First-principles data

We ran DFT-r2SCAN on tetragonal MnNiIr$_6$ (P4/mmm) and found that its formation energy from the elements is -0.08 eV/atom.

When the rubidium silver rhodium chloride Rb₃Ag₂RhCl₉ (P3̄m1, trigonal) is calculated with r2SCAN+rVV10, the average net Bader charge per Rb atom is 0.88 e, the average net Bader charge per Ag atom is 0.78 e, the average net Bader charge per Rh atom is 0.98 e and the average net Bader charge per Cl atom is -0.58 e.